1. the reaction 5 TiCl4(g) + 13 SiH3CH3(g) → Ti5Si3(s) + 10 SiCl2(g) + 13 H2(g) + 13 CH4(g): rev-vdW-DF2 (remark: this method missed its lab check, putting depositions too far uphill) reaction energy from total electronic energies 12.02 eV, ΔG at 200 °C with each gas at 1 bar 1.48 eV, ΔG at 300 °C with each gas at 1 bar -0.64 eV, ΔG at 400 °C with each gas at 1 bar -2.77 eV
2. the reaction Zr(N(CH3)2)4(g) → Zr(s) + 4 CH3NCH2(g) + 2 H2(g): rev-vdW-DF2 (remark: this method missed its lab check, putting depositions too far uphill) reaction energy from total electronic energies 6.55 eV, ΔG at 200 °C with each gas at 1 bar 2.55 eV, ΔG at 300 °C with each gas at 1 bar 1.85 eV, ΔG at 400 °C with each gas at 1 bar 1.15 eV
3. reaction Ni(Me-amd)2(g) + 15/2 O2(g) → Ni(s) + 4 CO2(g) + 4 HCN(g) + 7 H2O(g), Me-amd: N,N'-dimethylacetamidinate: optB88-vdW//rev-vdW-DF2 (remark: this method missed its lab check, putting depositions too far uphill) reaction energy from total electronic energies -26.11 eV, ΔG at 200 °C with each gas at 1 bar -30.85 eV, ΔG at 300 °C with each gas at 1 bar -31.78 eV, ΔG at 400 °C with each gas at 1 bar -32.72 eV
4. reaction Co(acac)3(g) + 2 SiH4(g) → CoSi2(s) + 3 CH3CCH(g) + 6 CO(g) + 17/2 H2(g), acac: acetylacetonate: RPBE//rev-vdW-DF2 (remark: this method missed its lab check, putting depositions too far uphill) reaction energy from total electronic energies 10.81 eV, ΔG at 200 °C with each gas at 1 bar -1.05 eV, ΔG at 300 °C with each gas at 1 bar -3.15 eV, ΔG at 400 °C with each gas at 1 bar -5.26 eV